Calculated properties

Within r2SCAN, Ni3La4Ge [Pmm2] is found to have a mean atoms-in-molecules (AIM) basin volume for La of 24.9 Å3, a mean atoms-in-molecules (AIM) basin volume for Ni of 20.8 Å3 and a mean atoms-in-molecules (AIM) basin volume for Ge of 26.8 Å3. Within r2SCAN, InCuDy [P-62m] is found to have an electron occupation of the 5d subshell per dysprosium atom of 2.2, an occupied Dy 5d band center relative to the Fermi level of -2.16 eV, an electron occupation of the 3d subshell per copper atom of 9.7, an occupied Cu 3d band center relative to the Fermi level of -3.33 eV, an electron occupation of the 5s subshell per indium atom of 1.2 and an occupied In 5s band center relative to the Fermi level of -5.92 eV.